- Ru interstitial in a-Ni50Zr50, relaxation started from the biggest holes in the network, averaged over sites: DFT-r2SCAN (remark: not checked against measurements; a learned potential made the glass) formation energy with μ_Ru = E(bulk Ru) -0.38 eV
- second intermediate in the aqueous cleavage of the Si-O bond of Si(OH)3-OSi(OH)F2 (a cluster model of SiO2) by acid hydrolysis with H3O⁺, 3 further explicit waters, etchant at 1 mol/L, associative path; at this point: adduct: B3LYP-D4/C-PCM Si(central)–O(leaving) bond length 1.981 angstrom
- AlN, layered hexagonal, buckling suppressed by constraint, cation-site dopants Mg (33.3%) and Ta (16.7%), cell and ions relaxed to zero stress, single Al24Mg16Ta8N48 SQS cell: r²SCAN+rVV10 average effective coordination number of Al 4.5, average bond distance of Al to its bonded neighbors 1.967 angstrom, average effective coordination number of Ta 4.7, average bond distance of Ta to its bonded neighbors 2.010 angstrom, average effective coordination number of Mg 4.8, average bond distance of Mg to its bonded neighbors 2.095 angstrom
- atomic H adsorbed on Ru(0001) precovered with 1.9 dmbd per nm², 1.59 nm² cell, dmbd: 2,3-dimethylbutadiene: optB88-vdW//rev-vdW-DF2 (remark: the same calculation in rev-vdW-DF2 missed its lab check on clean surfaces; the clean surface's cell may differ in width) adsorption energy relative to that on the clean surface (positive = destabilized) 0.09 eV
- ionizing collision of an electron with a free TaO(NH2) molecule producing Ta(NH2) + O⁺ + 2e: ωB97M-V//ωB97X-D3(BJ) (remark: not checked against measurements; spin-contaminated) thermochemical threshold at 0 K 21.65 eV
- polar orthorhombic (Pca21) ZrO2 with Gd on 3.12% of the cation sites and Nb on 3.12% of the cation sites, stress-free, one quasi-random Zr30GdNbO64 cell: r²SCAN+rVV10 unit-cell volume per cation site 34.03 Å³, average polar anion displacement relative to the fluorite structure 0.287 angstrom
- all-amorphous Al2O3-on-SiO2 stack, O vacancy (charge 0; 0.5 Å into the amorphous SiO2 from the interface; nearest its centre are Si at 1.3 Å, Al at 1.5 Å and O at 2.5 Å) in a stack: PBEsol on HSE06 geometries (remark: atoms' shifts narrowly missed their lab check; one small model of the interface) defect-induced initial-state O 1s binding-energy shift for one atom 2.6 Å from the defect center (highest value among 3 site types at that distance) 0.20 eV, defect-induced initial-state O 1s CLS of a single atom at 2.7 Å from the centre of the defect 0.01 eV, defect-induced chemical shift of the oxygen 1s binding energy (initial state, one atom, lower-valued of 2 environments at 2.9 Å from the defect centre) 0.02 eV, initial-state ΔBE(O 1s) due to the defect (single atom, higher ΔBE of 2 site types 2.9 Å from defect center) 0.22 eV, defect-induced initial-state Al 2p CLS of a single atom at 3.2 Å from the centre of the defect -0.06 eV, defect-induced initial-state Al 2p CLS of a single atom at 3.3 Å from the centre of the defect 0.03 eV
- SiClOH adsorbed on Si-terminated tetragonal WSi2(112): optB88-vdW//rev-vdW-DF2 (remark: the same calculation in rev-vdW-DF2 missed its lab check) formation energy w.r.t. H2O(g) + SiH4(g) + HCl(g) + H2(g) -2.37 eV
- capacitor at V = 0 (film: wurtzite Zn0.67Mg0.33O (0001), both electrodes: NbN (111) with Nb termination), 8 cation planes thick, ordered alloy with zigzag chains of the rarer cation, rock-salt NbN strained to fit the film, single domain, planes counted from the interface that the polarization points away from: r²SCAN+rVV10 (remark: not checked against measurements; an interface reacted) layer-averaged cation Bader charge (cation layer 1) 0.99 e, layer-averaged cation Bader charge (cation layer 2) 1.40 e, layer-averaged cation Bader charge (cation layer 3) 1.41 e, layer-averaged cation Bader charge (cation layer 4) 1.41 e, layer-averaged cation Bader charge (cation layer 5) 1.41 e, layer-averaged cation Bader charge (cation layer 6) 1.41 e
- clean W(110) surface, reaction Hf(NMe2)4 → C8H23HfN4* + H* (by C-H scission; Hf(NMe2)4 = tetrakis(dimethylamido)hafnium) at a full inhibitor layer of 1,3-diisopropylimidazol-2-ylidene (bound by IiPr → C9H15N2* + ½ H2; 1.3 per nm²), less one molecule per cell,, A = 1.48 nm² per cell: r²SCAN+rVV10 (remark: an unconfirmed saddle) transition-state C–H distance (reacting atoms) 1.45 angstrom, transition-state H–W distance (reacting atoms) 1.82 angstrom, transition-state C–W distance (reacting atoms) 2.42 angstrom
- Br atom loss from gaseous CBr3I to form CBr2I: ωB97M-V//ωB97X-D3(BJ) (remark: not checked against measurements) bond cleavage energy at 0 K 2.20 eV
- H_i in a-In2O3: HSE06 (relaxed in HSE06) (remark: a learned potential made the glass; not checked against measurements) standard deviation over sites of the lowest single-hop barrier for proton transfer to another O, charge +1 0.20 eV
- interstitial H in amorphous In-Ga-Zn-O with an In:Ga:Zn atomic ratio of 3:1:2, 168-atom supercell, sample 2: DD-PBE0 + transition-state theory with r²SCAN prefactors (remark: a learned potential made the glass; the activation energy is too high, to judge by measurements; the highest saddle's energy is only estimated) log10 of the defect diffusion coefficient in cm²/s for charge state +1 at 100 °C -22.0, log10 of the defect diffusion coefficient in cm²/s for charge state +1 at 200 °C -17.6, log10 of the defect diffusion coefficient in cm²/s for charge state +1 at 300 °C -14.7, log10 of the defect diffusion coefficient in cm²/s for charge state +1 at 400 °C -12.7
- GaAs (F-43m) with Cd on 3.12% of the Ga sites (6.9×10²⁰ cm⁻³), periodic array of neutral dopants, at the undoped r2SCAN lattice, no spin-orbit coupling: LAK on r²SCAN geometries (remark: not checked against measurements) Fermi-surface band velocity as a fraction of the undoped band's, corrected for folding by the dopant superlattice 0.97, band-unfolding weight on the Fermi surface 84 %, relative Cd weight in the band's Fermi-surface states 4.3 %, band weight on replaced host atom (undoped, at FS) 0.9 %
- rhombohedral AlF3, N at an interstitial site: r²SCAN with HSE06 band edges (remark: a lower state may be missing; the host's gap may be too narrow) (0/+1) CTL above the VBM 2.97 eV, (0/+1) CTL below the CBM 7.54 eV, (−1/0) CTL above the VBM 7.06 eV, (−1/0) CTL below the CBM 3.46 eV
- wurtzite AlN with Lu on 16.7% of the cation sites, (0001) film at -2% biaxial strain, one quasi-random Al40Lu8N48 cell: r²SCAN+rVV10 (remark: this method missed its lab check) ε∞ perpendicular to c 4.62, ion-clamped dielectric constant parallel to c 4.81
- dissociation of [Sn(OH)(H2O)5]³⁺ into [Sn(OH)2(H2O)4]²⁺ and H⁺ in water: r²SCAN-D4/SMD//B3LYP-D4 with 12 explicit outer waters (remark: the same calculation in ωB97M-V/SMD missed its lab check; the method's mean absolute error on like measurements is 2.6 log units) acid dissociation exponent at 25 °C -3.3
- HfO2 (monoclinic, (001) orientation) on SiO2 (amorphous), O atom (bonded to 1 Si at 1.61 Å and 1 Hf at 1.98 Å with an angle of 124°; 3.6 Å from the defect's centre; 0.1 Å into the amorphous SiO2 from the interface) at an O vacancy (charge -2; 1.8 Å into the monoclinic HfO2 from the interface) in a stack: HSE06 ΔSCF (remark: atoms' shifts narrowly missed their lab check; one small model of the interface) EB(O 1s, with defect) − EB(O 1s, same atom without defect) -1.46 eV
- (111)-oriented SrF2 surface, reaction Sr* + 2 F* + CH3OH(g) → Sr vacancy + SrF(OCH3)(g) + HF(g) at a top Sr atom (originally bonded to 7 F), surface area of 1.29 nm² per cell: ωB97M-V//r²SCAN+rVV10 (remark: r2SCAN+rVV10 missed its lab check on which materials etch) total reaction energy per atom removed 7.58 eV
- gas-phase dissociation RhCp(CO)(SMe2) → RhCp(CO) + Me2S: PBE0-D3(BJ)//ωB97X-D3(BJ) (remark: not checked against measurements; a ground state's spin is unsure) bond cleavage energy at 0 K 1.81 eV
- α-cristobalite SiO2(101) with 4.9 single Si-OH groups per nm², reaction O-SiMe2(NMe2)* + N2H4 → O-SiMe2(NHNH2)* + HNMe2 (co-reactant's ligand exchange; following O-H* + SiMe2(NMe2)2 → O-SiMe2(NMe2)* + HNMe2; the grafted Si is bonded to one O of the surface), A = 1.63 nm² per surface cell: r²SCAN+rVV10 (remark: not checked against measurements) precursor-state adsorption energy before reaction (negative = bound) -0.88 eV, reaction energy from separated reactants to separated products 0.24 eV, reaction energy ΔE, separated reactants → separated products, at the most favorable site found -0.11 eV, E_rxn with the gaseous product still adsorbed, relative to the separated reactants -0.15 eV, desorption energy E_des (gaseous product) 0.38 eV
- the gas-phase dissociative electron attachment e⁻ + AlMe3(NMe3) → AlMe2(NMe3)⁻ + CH3: B2GP-PLYP-D3(BJ)//ωB97X-D3(BJ) (remark: not checked against measurements) thermochemical threshold at 0 K 3.59 eV
- amorphous Ga-Zn oxide (Ga:Zn = 2:1), Ga atom (bonded to 5 O; to 4 O without the defect; 2.67 Å from the defect) at interstitial H (charge +1; as a hydroxyl; nearest metals Zn at 2.2 Å, Zn at 2.4 Å, Zn at 2.5 Å, Ga at 2.7 Å and Zn at 2.9 Å): DFT-r2SCAN (remark: not checked against measurements; a learned potential made the glass; without the cell's charged background, about 0.2 eV higher per unit of positive charge; with the core hole its sign may differ) Ga 1s BE shift (initial state only) vs. mean Ga BE of the defect-free film -0.06 eV, initial-state Ga 1s core-level binding energy shift relative to the same atom in the defect-free structure 0.12 eV
- gaseous MoO2(acac), name: (acetylacetonato)dioxomolybdenum: ωB97X-D3(BJ) shortest center-to-ligand Mo-O distance 1.689 angstrom, longest center-to-ligand Mo–O distance 2.045 angstrom, narrowest O–Mo–O angle 85 degrees, largest ∠O–Mo–O 118 degrees
- substrate-free Hf0.5Zr0.5O2 film 5 cation layers thick, cut parallel to the (101) plane of the tetragonal P42/nmc crystal, indexed with a = 3.6 Å, b = 3.6 Å, c = 5.2 Å, alternating Hf/Zr layers, coverage of 4 HF per 45 Å² surface cell on each side: LDA on r²SCAN+rVV10 geometries (remark: not checked against measurements; it may have no barrier to the lower form; sensitive to the arrangement of H; only metastable) magnitude of the vacuum-level offset between the two faces 0.03 eV
- an isolated pair of neutral Sb and I atoms, lowest electronic state found, positive if the I end is positive: scalar-relativistic r²SCAN dipole moment function μ(R) at R = 2.4 Å -0.07 D
- ZnGaInO4 (space group P2/m, No. 10), complex of a substitutional F impurity at the O site and F at an interstitial site, Ga and Zn ordered in rows, charge 0, on the O site with 2 Ga at 1.89 to 1.90 Å and 2 Zn at 1.99 to 2.34 Å, atom: F with 2 Ga at 1.83 to 1.98 Å and 1 F at 2.24 Å, part of the defect: DFT-r2SCAN QTAIM atomic charge of F in the ground state -0.79 e
- Ga-Zn-O in the amorphous phase (Ga:Zn at. ratio 1:1), O atom (of those within 4 Å) whose 1s level changes most at interstitial H (charge -1): HSE06 ΔSCF on r²SCAN geometries (remark: not checked against measurements; a learned potential made the glass; some sites include a lasting rearrangement of the glass; most sites probably have a lower form) 1σ of the O 1s CLS (N = 8 sites) 0.38 eV
- amorphous In-Ga-Zn oxide (In:Ga:Zn = 1:1:4), O vacancy holding one H (charge 0; as H on metal; the missing O was bonded to 2 In and 2 Zn; nearest metals In at 1.9 Å, In at 2.2 Å, Zn at 2.3 Å, Zn at 2.5 Å and In at 3.5 Å): LAK on r²SCAN geometries (remark: not checked against measurements; a learned potential made the glass; it may ionize in a larger cell; this form is never the stable one in HSE06) second-moment width √M2 of the full In, Ga and H ESR hyperfine envelope 264.7 mT, residual In, Ga and H hyperfine-induced ESR width without the dominant nucleus (SD of the full spectrum about its centre) 97.6 mT, spin participation ratio (as a fraction of a cell of about 160 atoms) 0.056
- gaseous TiFCl2⁻, triplet, anion of: dichlorofluorotitanium: r²SCAN-D4//ωB97X-D3(BJ) (remark: the singlet is spin-contaminated, so the true gap may differ much) E(singlet) − E(triplet) 0.16 eV
- gaseous Mo(CO)2(CNMe)⁻, anion of: dicarbonyl(methyl isocyanide)molybdenum: ωB97M-V//ωB97X-D3(BJ) spin degeneracy of the electronic ground state 2
- additional C atom in a-TaN, in one cell, at the most stable site, with nearby atoms Ta 2.11, Ta 2.16, Ta 2.16, Ta 2.19, Ta 2.27, Ta 2.31 Å away: DFT-r2SCAN (remark: a most stable site has a host atom moved to another place, and a lower one may have been missed; a learned potential made the glass) lowest of the three C vibrational frequencies with host atoms fixed 543 cm^-1, ν2 of C (fixed host, ν1 ≤ ν2 ≤ ν3) 662 cm^-1, frequency of the highest of three localized C vibrations with the host held fixed 757 cm^-1